## monoclinic barium hafnium molybdenum oxide (Ba3Hf2MoO9) [C2/m]
r2SCAN+U results
rms displacement along one axis at 0 K (Ba): 0.036 Å
rms displacement along one axis at 0 K (Hf): 0.026 Å
rms displacement along one axis at 0 K (Mo): 0.029 Å
rms displacement along one axis at 0 K (O): 0.059 Å

## tetragonal Ca4SeS3 [P4/mmm], mobile electrons
HSE06 + spin-orbit coupling results
Seebeck coefficient at 900 K (doping 1e+18 per cm³): -636 μV/K
Seebeck coefficient at 900 K (doping 1e+19 per cm³): -438 μV/K
Seebeck coefficient at 900 K (doping 1e+20 per cm³): -246 μV/K
Seebeck coefficient at 900 K (doping 1e+21 per cm³): -89 μV/K

## paraelectric antimony sulfoiodide
r2SCAN+rVV10 results
energy of formation: -0.38 eV/atom
measured: SbSI (phase not stated): formation enthalpy -25.4 kcal/mol (vapour pressure measurement)

## rhombohedral gallium aluminum oxide (Ga3AlO6) [R-3], mobile electrons
HSE06 + spin-orbit coupling results
Seebeck coefficient at 300 K (doping 1e+18 per cm³): -338 μV/K
Seebeck coefficient at 300 K (doping 1e+19 per cm³): -156 μV/K
Seebeck coefficient at 300 K (doping 1e+20 per cm³): -43 μV/K